DFT results

We ran r2SCAN+rVV10 on a top Hf atom (originally bonded to 4 O and 3 Cl) carrying 1 DME (DME = 1,2-dimethoxyethane) on Cl-covered monoclinic HfO2(-111), 9.2 Cl atoms/nm² (1.31 nm² surface cell) (remark: includes the strain of a crowded layer) and found that its Bader charge of the Hf atom is 2.52 e, its total Bader charge of the ligands is 0.13 e, its outward displacement of the Hf atom is 4.75 Å, its length of the Hf atom's shortest bond to the surface is 2.52 Å and its number of the Hf atom's remaining bonds to the surface is 1.